DFT results

We ran HISS on MoPt2 in Immm (-0.8% biaxial strain in the (100) plane) and found that its average DOS within approximately ±0.2 eV of the Fermi level is 0.452 states/eV per atom, its mean Fermi velocity ⟨vF⟩ is 6.921 10⁵ m/s, its E(ε) − E(0) is 3.890 meV atom⁻¹ and its average in-plane stress (tensile positive) is -5.160 GPa.
We ran SG4 on MnGaSi in I4/mmm and found that its average DOS within approximately ±0.2 eV of the Fermi level is 0.665 states/eV per atom.
When Hf2BTe in R-3m is calculated with HSE12s, the average DOS within approximately ±0.2 eV of the Fermi level is 0.339 states/eV per atom and the mean Fermi velocity ⟨vF⟩ is 6.206 10⁵ m/s.
When Sc2SbBi in P6_3/mmc is calculated with GGA-PBEsol, the average DOS within approximately ±0.2 eV of the Fermi level is 0.239 states/eV per atom.
When RbIn4 in I4/mmm is calculated with HSEsol, the average DOS within approximately ±0.2 eV of the Fermi level is 0.275 states/eV per atom.
When GdCuMnGe2 in I-4m2 (-1.2% biaxial strain in the (100) plane) is calculated with r²SCAN, the average DOS within approximately ±0.2 eV of the Fermi level is 0.394 states/eV per atom, the degree of spin polarisation around EF is -37.84 %, the max. atomic spin moment ms is 7.185 μB, the E(ε) − E(0) is 3.277 meV atom⁻¹ and the average in-plane stress (tensile positive) is -2.542 GPa.
When YNiAl5 in P4/mmm is calculated with vdW-DF3-opt2, the average DOS within approximately ±0.2 eV of the Fermi level is 0.336 states/eV per atom.
When Zn2Si in R-3m is calculated with r²SCAN, the average DOS within approximately ±0.2 eV of the Fermi level is 0.293 states/eV per atom, the Drude plasma energy ħω_p averaged over directions is 7.802 eV, the in-plane Drude plasma frequency is 8.765 eV, the Drude ħω_p (c-axis component) is 5.381 eV, the direction-averaged ρλ is 9.967 10⁻¹⁶ Ω m² and the ρ0λ within the basal plane is 8.184 10⁻¹⁶ Ω m².